Computed values

Q: What does r2SCAN+rVV10 shifted to the HSE06 gap give for In2SiF8 in C2/m, No. 12?
A: The onset of direct absorption at 1 per μm is 3.37 eV, the theoretical onset above band gap is 0.15 eV, the onset of direct absorption at 10 per μm is 3.78 eV, the direct absorption at 589 nm is 0.00 per μm and the efficiency of an ideal solar cell 0.5 μm thick by direct absorption is 1.7 %.

Task: estimate the r2SCAN+rVV10 result for Nb4P2S21 in C2, No. 5.
Answer: shear modulus 9.3 GPa, Young's modulus 24.2 GPa, Poisson ratio 0.30, density 2.95 g/cm³, hydrostatic bulk modulus 17.0 GPa and universal anisotropy index 13

Q: What does r2SCAN give for Zn10Cu6Ir in P-31m, No. 162?
A: The reflectance (450 nm) is 59 %, the reflectance (550 nm) is 67 %, the reflectance (633 nm) is 69 % and the reflectance (650 nm) is 70 %.

Q: What does r2SCAN+rVV10 shifted to the HSE06 gap give for C9H21CuIN3 in P-1, No. 2?
A: The refractive index at long wavelengths is 1.69, the electronic permittivity is 2.86, the refractive index at 589 nm is 1.72, the birefringence at long wavelengths is 0.081, the birefringence at 589 nm is 0.089 and the Abbe number is 34.

Q: What does r2SCAN+rVV10 give for PdPBr3 in C2/m, No. 12?
A: The volume is 30 Å³ per atom.

Q: What does r2SCAN give for FeB-type ThSi?
A: The resistivity times mean free path along worst axis is 29.1 ×10⁻¹⁶ Ω m².

Task: estimate the r2SCAN result for NbSnSe2 in P-6m2, No. 187.
Answer: mean interband ε2 from 800 to 2500 nm 12

Task: estimate the r2SCAN + spin-orbit coupling result for TlSeS in C2, No. 5.
Answer: valence spin splitting 0.00 meV, valence spin splitting coefficient α 0.12 eV Å and conduction spin splitting 110 meV